Calculated properties

H-terminated 4H-SiC(0001), neutral B atom on C's site, A = 0.98 nm² per surface cell by r2SCAN+rVV10 => average B–host bond length for B in the second atomic layer 1.97 Å, mean length of the B atom's bonds to the host (in the fourth atomic layer) 1.95 Å, mean B-host bond distance (B in the 6th atomic layer) 1.94 Å
H-covered Ge(110), neutral B atom on Ge's site, A = 1.36 nm² per surface cell by r2SCAN+rVV10 => average B-host bond distance d_avg (surface atomic layer) 2.10 Å, average B–host bond length for B in the second atomic layer 2.12 Å, avg. B-host bond length (B in atomic layer 3) 2.14 Å, mean length of the B atom's bonds to the host (in the fourth atomic layer) 2.14 Å, mean B-host bond distance (B in the 6th atomic layer) 2.15 Å, mean length of the B atom's bonds to the host (in the top atomic layer, without that site's H) 2.06 Å